{"compound": "(101) face of alpha-cristobalite SiO2 carrying 4.9 hydroxyls per square nanometre as single silanols", "system": "surface O atom (bonded to Si, and to Hf of the adsorbate; 0.4 Å below the adsorbate-free surface's top heavy atom) beside the adsorbed product of the step Hf-O-H* + SiMe3(NMe2) → Hf-O-SiMe3* + HNMe2 (earlier: HfCl4 binds at O-H and loses Cl as HCl, then H2O replaces the grafted group's Cl with OH, releasing HCl (three times)), coverage 0.61 per nm²", "method": "r²SCAN+rVV10", "remark": "the product may have lower forms", "bond length O-Si [Å]": 1.61, "bond length O-Hf (to the adsorbate) [Å]": 1.94}